DFT results

| crystal | space group | system | functional | remark | result |
|---|---|---|---|---|---|
| Co2 Rh1 Ti1 | P4/mmm | Au_Rh center, 1 in 8 | HSE06 | doubtful: it includes the strain energy of another functional's geometry | substitution energy 0.68 eV |
| Ni1 Pt2 (001) | I41/amd | 11.4 Å film | r2SCAN+rVV10 | - | work function 5.49 eV |
| B2 Ga1 Mg2 Rh5 | P4/mbm | Cl_B center, 1 in 8 | r2SCAN | - | substitution energy 4.21 eV |
| β-Li3TaO4 | C2/c | S substituting for O (site 4 of 4), 1 in 16 | PBEsol | - | lattice constant a 8.720 Å; lattice constant b 8.664 Å; lattice constant c 9.346 Å; mean distance from the doped site to its 6 nearest neighbours 2.305 Å; change in volume per atom 6.018 % |
| InGaSb2 | Pmc21 | (110) surface, 3.9 Å film | LDA | - | electron affinity 3.92 eV |
| B3 N2 P1 | I-4m2 | - | PET-OMAD-S (machine-learned potential) | - | bulk modulus 260 GPa |
| La1 Mn12 | I4/mmm | - | MACE-MPA-0 (machine-learned potential) | - | elastic constant C44 74.74 GPa; Poisson's ratio (Hill average) 0.249 |
| Cl6 In1 Li2 Rb1 (11-20) | R-3 | 9.6 Å film | HSE06 | - | calculated smallest direct gap 4.741 eV |
| Ir2 Sc3 Sn1 (101) | P4/mmm | 9.0 Å film | HSE06 | - | work function 3.32 eV |
| Ni1 Rh4 (001) | Immm | 19.7 Å film | HSE06 | - | density of states within about 0.2 eV of the Fermi level 1.038 states/eV per atom |
| Fe8 Mn3 Si5 | Pm-3m | neutral Si_Fe center, 32-atom cell | optPBE-vdW | - | density of states within about 0.4 eV of the Fermi level 0.640 states/eV per atom; spin polarisation near the Fermi level 76.14 %; net spin moment of the cell 20 μB; largest spin moment on one atom 2.618 μB |
| O12 Sc1 Sr4 Ti3 | Im-3m | neutral Sr_Ti center, 40-atom cell, from the pure elements | optPBE-vdW | doubtful: it includes the strain energy of another functional's geometry | defect formation energy 10.80 eV |
| Ru7 Si6 Zr4 | Im-3m | neutral v_Ru center (12-fold site), 34-atom cell, from the pure elements | PET-MAD-S 1.6 (machine-learned potential) | - | defect formation energy 2.03 eV |
| Al2 O1 Ti6 | Fm-3m | neutral v_Al center, 36-atom cell | r2SCAN | doubtful: the moment doesn't fit the electron count, so bands are partly filled on this k-mesh | net spin moment of the cell 3.887 μB; largest spin moment on one atom 0.184 μB |
| Ba3 O6 Tc1 | C2/m | - | PBEsol | - | calculated band gap 0.00 eV |
| Hf2NiCu3Ga2 | P3m1 | (11-20) surface, 8.2 Å film | HSEsol | - | work function 4.60 eV |